Simulation summary

* M-YTaO4 (C2/c): DFT-r2SCAN max. principal κL (300 K, BTE, r2SCAN) 6.46 W/(m·K)
* Ca2AsI (R-3m): r2SCAN+rVV10 max. principal κL (300 K, BTE, r2SCAN) 2.88 W/(m·K), gain in phonon thermal conductivity at room temperature on removing isotope scattering (r2SCAN with a dispersion correction) 0.44 %
* Ca2PtO4 (Pbam), temperature: 300, grain: 20: DFT-r2SCAN max. principal κL (300 K, BTE, r2SCAN) 29.96 W/(m·K), isotropic average of the lattice thermal conductivity tensor at room temperature without isotopic disorder (phonon Boltzmann equation, r2SCAN meta-GGA) 16.78 W/(m·K), 4ph scattering rate Γ_4ph normalised by the total rate for heat-carrying modes at room temperature (BTE with r2SCAN force constants) 7.0 %, phonon MFP at 50% of cumulative κL at room temperature from the Boltzmann transport equation with r2SCAN 43.9 nm, r2SCAN-BTE κl ∥ a at room temperature 8.44 W/(m·K), b-axis lattice thermal conductivity at room temperature from the Boltzmann transport equation with r2SCAN 11.41 W/(m·K)
* Cu2MgGeTe4 (No. 121): DFT-r2SCAN max. principal κL (300 K, BTE, r2SCAN) 6.81 W/(m·K)
* Zn2SnGeP4 (I-4): DFT-r2SCAN max. principal κL (300 K, BTE, r2SCAN) 32.77 W/(m·K)
* AgInS2 (No. 115): DFT-r2SCAN max. principal κL (300 K, BTE, r2SCAN) 1.74 W/(m·K)
* PaCF (No. 166), temperature: 300: DFT-r2SCAN max. principal κL (300 K, BTE, r2SCAN) 9.98 W/(m·K), isotropic average of the lattice thermal conductivity tensor at room temperature without isotopic disorder (phonon Boltzmann equation, r2SCAN meta-GGA) 8.16 W/(m·K), 4ph scattering rate Γ_4ph normalised by the total rate for heat-carrying modes at room temperature (BTE with r2SCAN force constants) 4.9 %, phonon MFP at 50% of cumulative κL at room temperature from the Boltzmann transport equation with r2SCAN 41.6 nm, r2SCAN-BTE κl ∥ a at room temperature 9.98 W/(m·K), b-axis lattice thermal conductivity at room temperature from the Boltzmann transport equation with r2SCAN 9.98 W/(m·K)
* Ag2ZnGeTe4 (I-4): DFT-r2SCAN max. principal κL (300 K, BTE, r2SCAN) 1.41 W/(m·K)
* Ga2Si2O7 (No. 14): DFT-r2SCAN max. principal κL (300 K, BTE, r2SCAN) 11.45 W/(m·K)
* Ga2Al4O9 (No. 165), temperature: 300, grain: 1: DFT-r2SCAN max. principal κL (300 K, BTE, r2SCAN) 17.59 W/(m·K), isotropic average of the lattice thermal conductivity tensor at room temperature without isotopic disorder (phonon Boltzmann equation, r2SCAN meta-GGA) 15.75 W/(m·K), 4ph scattering rate Γ_4ph normalised by the total rate for heat-carrying modes at room temperature (BTE with r2SCAN force constants) 3.3 %, phonon MFP at 50% of cumulative κL at room temperature from the Boltzmann transport equation with r2SCAN 80.9 nm, r2SCAN-BTE κl ∥ a at room temperature 14.53 W/(m·K), b-axis lattice thermal conductivity at room temperature from the Boltzmann transport equation with r2SCAN 14.53 W/(m·K)
* Sc4Ti3O12 (P-1): DFT-r2SCAN max. principal κL (300 K, BTE, r2SCAN) 3.96 W/(m·K)
* chalcopyrite CuGaTe2 (I-42d): r2SCAN+rVV10 max. principal κL (300 K, BTE, r2SCAN) 13.16 W/(m·K)
* pyrite-type SnO2 (Pa-3): DFT-r2SCAN max. principal κL (300 K, BTE, r2SCAN) 19.93 W/(m·K)
* monoclinic LaBO3: DFT-r2SCAN max. principal κL (300 K, BTE, r2SCAN) 3.21 W/(m·K)
* AgMg2InS4 (No. 31), temperature: 300: r2SCAN+rVV10 max. principal κL (300 K, BTE, r2SCAN) 2.78 W/(m·K), isotropic average of the lattice thermal conductivity tensor at room temperature without isotopic disorder (phonon Boltzmann equation, r2SCAN meta-GGA) 2.28 W/(m·K), 4ph scattering rate Γ_4ph normalised by the total rate for heat-carrying modes at room temperature (BTE with r2SCAN force constants) 22.3 %, phonon MFP at 50% of cumulative κL at room temperature from the Boltzmann transport equation with r2SCAN 53.0 nm, r2SCAN-BTE κl ∥ a at room temperature 2.78 W/(m·K), b-axis lattice thermal conductivity at room temperature from the Boltzmann transport equation with r2SCAN 1.85 W/(m·K)
* Hf(CN2)2 (Pbcn): DFT-r2SCAN max. principal κL (300 K, BTE, r2SCAN) 2.77 W/(m·K)
* Zn2SiTe4 (I-4), temperature: 300: r2SCAN+rVV10 max. principal κL (300 K, BTE, r2SCAN) 6.08 W/(m·K), isotropic average of the lattice thermal conductivity tensor at room temperature without isotopic disorder (phonon Boltzmann equation, r2SCAN meta-GGA) 5.61 W/(m·K), 4ph scattering rate Γ_4ph normalised by the total rate for heat-carrying modes at room temperature (BTE with r2SCAN force constants) 8.2 %, phonon MFP at 50% of cumulative κL at room temperature from the Boltzmann transport equation with r2SCAN 70.5 nm, r2SCAN-BTE κl ∥ a at room temperature 6.08 W/(m·K), b-axis lattice thermal conductivity at room temperature from the Boltzmann transport equation with r2SCAN 6.08 W/(m·K)
* NaCu3O2 (No. 72): DFT-r2SCAN max. principal κL (300 K, BTE, r2SCAN) 5.40 W/(m·K)
* hexagonal WSi2 (No. 180): DFT-r2SCAN max. principal κL (300 K, BTE, r2SCAN) 17.89 W/(m·K)
* In2TeO6 (No. 150): DFT-r2SCAN max. principal κL (300 K, BTE, r2SCAN) 8.53 W/(m·K), lattice thermal conductivity enhancement on isotopic purification at room temperature (r2SCAN) 0.73 %
* ordered InAs0.5P0.5 (No. 115): DFT-r2SCAN max. principal κL (300 K, BTE, r2SCAN) 42.38 W/(m·K)
* LaNdSe3 (No. 62): r2SCAN+rVV10 max. principal κL (300 K, BTE, r2SCAN) 3.06 W/(m·K)
* K2PdP2 (No. 63): DFT-r2SCAN max. principal κL (300 K, BTE, r2SCAN) 1.45 W/(m·K)
* AsSe2 (P21): r2SCAN+rVV10 max. principal κL (300 K, BTE, r2SCAN) 1.41 W/(m·K)